First-principles data

Fe3Co2Pt3Ni4 [Pm], neutral Ni vacancy (next to 3 Co, 4 Fe, 3 Ni and 2 Pt), 24-atom cell
functional: HSE06
remark: doubtful: the cells may be in different spin or electronic states, so their differences needn't come from the stated change
cell spin magnetic moment: 36.27 μB

(010) Cd2 K2 O4 Sr1 surface [C2/m, no. 12], 5.6 Å slab
functional: HSE06
calculated minimum direct band gap: 2.704 eV

delafossite copper aluminum oxide [R-3m, no. 166], Zr_Cu defect, 1-in-16 replacement
functional: r2SCAN
remark: doubtful
maximum site-projected spin moment: 0.635 μB

Au1 Br1 Ca2 O2 [R-3m, no. 166], V_Au⁰ defect, supercell of 24 atoms
functional: r2SCAN
cell spin magnetic moment: 0.997 μB
maximum site-projected spin moment: 0.405 μB

(010) Ag3 Ni2 O6 Pt1 surface [C2/m, no. 12], 4.5 Å slab
functional: PBEsol
WF: 4.94 eV

As2 Ga1 In1 [C222, no. 21]
functional: N12
calculated energy of the lowest unoccupied state relative to the highest occupied state: 0.021 eV

(10-11) Co3 Fe4 surface [R-3m, no. 166], 10.1 Å slab
functional: HSE06
calculated bandgap energy: 0.00 eV

YNiZn3 [P21/m]
functional: r2SCAN
remark: without LO-TO splitting
ω_max(Γ): 254 1/cm

Fe1 Pt3 [P4/mmm, no. 123], substitutional vanadium impurity at the Pt site (site 2 of 2), 1-in-24 replacement
functional: r2SCAN
remark: doubtful
mean density of states in a window of roughly ±0.4 eV centred on E_F: 0.657 states/eV per atom
spin polarization around the Fermi energy: 3.32 %
cell spin magnetic moment: 1.641 μB
maximum site-projected spin moment: 3.520 μB

Nb3 Pb1 Sn2 Zr3 [P-62m, no. 189]
functional: PET-OMat-S (machine-learned potential)
atomic volume: 21.7 A^3/atom

(100) Au2 Np1 Si2 surface [I4/mmm, no. 139], 4.2 Å slab
functional: PBEsol
mean density of states in a window of roughly ±0.2 eV centred on E_F: 1.530 states/eV per atom
spin polarization around the Fermi energy: 79.45 %
maximum site-projected spin moment: 3.855 μB

KInTe2 [I4/mcm], (100) surface, 8.6 Å film
functional: HSE06
calculated minimum direct band gap: 2.406 eV